Calculated properties

When interstitial O at the Σ5 (310)[001] symmetric tilt grain boundary in fluorite CoSi2 (1.12 solute atoms per nm²) is calculated with PBEsol (remark: not checked against measurements; a lower structure may exist), the E_seg (best site, relative to the matching site in bulk CoSi2, negative if bound) is -1.48 eV.